compound & space group & system & functional & remark & result & measured \\
\hline
BaBe$_2$(BO$_3$)F$_3$ & P6$_3$22, No. 182 & - & r²SCAN+rVV10 & - & calculated density 3.84 g cm⁻³; energy above the convex hull of competing phases 10 meV per atom; cohesive energy (E$_{coh}$) 6.15 eV atom⁻¹ & - \\
NiCoTe3 & Cmc21 & - & r²SCAN+rVV10 & - & calculated density 8.15 g cm⁻³; energy above the convex hull of competing phases 28 meV per atom; cohesive energy (E$_{coh}$) 3.67 eV atom⁻¹; N(E$_F$) 0.41 per eV per atom & - \\
Co$_2$CuGe$_2$ & Pmma, No. 51 & - & DFT (r2SCAN) & - & average volume per atom 12.6 Å³/atom & - \\
Ni$_3$IrO$_5$ & C2/m, No. 12 & - & r²SCAN+U & - & average volume per atom 10.2 Å³/atom & - \\
tetragonal MoO$_2$ & - & - & hybrid DFT (HSE06) & - & maximum local moment m$_{max}$ 0.87 μB; saturation magnetic polarisation J$_s$ 0.00 T & - \\
Ni$_4$Pd$_4$Te & I4/mmm, No. 139 & double counting: fixed, bands: r2scan, kelvin: 600 & r²SCAN+DMFT at 600 K with a fixed double counting & - & proportion of states on the magnetic ions at the poorer edge of the DMFT band gap, defined as 0 if the gap is absent or set by a broad band 0.00 % & - \\
YCo(001) slab & I4$_1$/amd, No. 141 & - & DFT (r2SCAN) & - & work function 2.96 eV & - \\
BaMn$_4$O$_{12}$ & Im$\bar{3}$m, No. 229 & - & DFT (r2SCAN) & - & average volume per atom 11.9 Å³/atom & - \\
2H-NbS$_2$ & - & - & DFT (r2SCAN) & - & calculated density 4.24 g cm⁻³; cohesive energy (E$_{coh}$) 5.33 eV atom⁻¹ & density 4.41 g/cm³ (hexagonal); NbS2 (phase not stated): cohesive energy 5.68 eV per atom \\
3R-AgAlO$_2$ & - & Ag vacancy & a hydrogen-like model (on r²SCAN's band mass) & a hydrogen-like estimate & acceptor level above the VBM 0.15 eV; deepest defect transition level, from the nearer of the VBM and CBM 0.15 eV & - \\
NiSi$_2$Se$_5$F & C2/m, No. 12 & - & r²SCAN+rVV10 & - & magnetization M 0.00 μB/atom & - \\
ordered Sr$_{0.5}$Ca$_{0.5}$HfTa$_2$O$_6$ & Pmmm, No. 47 & - & r²SCANh & - & enthalpy of formation -3.19 eV atom⁻¹ & - \\
NiB8 & P-1 & - & DFT (r2SCAN) & - & average volume per atom 7.5 Å³/atom & - \\
Co$_3$Si & Fm$\bar{3}$m, No. 225 & j: 0.2, double counting: fixed, bands: pbesol, kelvin: 600 & PBEsol+DMFT at 600 K with J = 0.2 eV and a fixed double counting, paramagnetic & - & energy gap from paramagnetic DMFT 0.0 eV; m*/m$_{band}$ (DMFT) 1.85; DMFT-calculated electronic heat capacity coefficient per f.u. 77.7 mJ/(mol K²); largest long-lived local moment along one axis in paramagnetic DMFT 0.64 μB; maximum DMFT instantaneous local moment √⟨m_z²⟩ 1.38 μB & Co3Si (phase not stated): band gap 0 eV (metallic, no gap) \\
SrCu$_4$O$_3$ & Cm, No. 8 & - & DFT (r2SCAN) & - & calculated density 5.82 g cm⁻³; energy above the convex hull of competing phases 40 meV per atom; cohesive energy (E$_{coh}$) 4.36 eV atom⁻¹; N(E$_F$) 0.06 per eV per atom & - \\
La$_2$SiO$_4$ & P2$_1$, No. 4 & - & DFT (r2SCAN) & - & theoretical band gap 0.00 eV & - \\